r²SCAN run on Ti4Ru5Sn in P4/mmm, (110) surface, 6.5 Å film finished: E_vac − EF = 4.6 eV
r2SCAN+D4 run on InGa2AlO6 in R-3 finished: directional harmonic mean hole mass ⟨1/mh*⟩⁻¹ = 1.872 m₀